DFT results

orthorhombic PtCuIrNb (space group No. 47) by GGA-PBEsol → Voigt-Reuss-Hill Poisson ratio ν_VRH 0.370, polycrystalline P-wave velocity 4.811 km/s, polycrystalline transverse sound velocity 2.188 km/s, Debye temperature from elastic wave velocities 301.6 K
CuAu-ordered Ga0.5Al0.5N, pressure: 16 GPa by GGA-PBEsol → atomic volume 10.2 Å3/atom